DFT results

r2SCAN run on Ti2RuMoN4 (No. 187) finished: cell volume per atom = 9.9 Å³/atom
LDA run on Ga2Al2BN5 (No. 160) finished: cell volume per atom = 9.7 Å³/atom
PBEsol run on MgB2GeN4 (I-42m), -2.4% uniaxial strain along [100] finished: cell volume per atom = 8.4 Å³/atom
r2SCANh run on ordered Sr0.5Ca0.5ScPO (No. 6) finished: cell volume per atom = 22.7 Å³/atom